Calculated properties

α-alumina, interstitial Fe (Fe_{i}), charge +1, spin 3/2, about Ci symmetry, nucleus: Al with 6 O at 1.83 to 2.03 Å, 2.82 Å from the atom with the most spin, mean of 2 alike by r2SCAN on HSE06 geometries (remark: the isotropic part lacks core polarization) => isotropic ²⁷Al HFCC 0.28 MHz, axial hyperfine coupling constant b of ²⁷Al with A∥ = a + 2b 0.81 MHz
wurtzite aluminum nitride in P63mc, As-for-Al substitution (AsAl), charge -3, spin 1/2, about C1 symmetry, nucleus: Al with 4 N at 1.81 to 1.90 Å, 3.22 Å from the atom with the most spin by PBEsol on HSE06 geometries (remark: this charge is never the stable one; the isotropic part lacks core polarization) => isotropic ²⁷Al HFCC 34.6 MHz, axial hyperfine coupling constant b of ²⁷Al with A∥ = a + 2b 1.80 MHz